Simulation summary

NbS2, sheet, two layers, turned 180°, S over a hollow by LDA+SOC -> density of states within about 0.2 eV of the Fermi level 0.820 states/eV per atom
TaS2, 2D slab, two layers, turned 180°, S over S by r2SCAN+rVV10 -> density of states within about 0.2 eV of the Fermi level 0.511 states/eV per atom
VS2, 2D slab, two layers, parallel, S over a deeper S by DFT-LDA -> density of states within about 0.2 eV of the Fermi level 0.689 states/eV per atom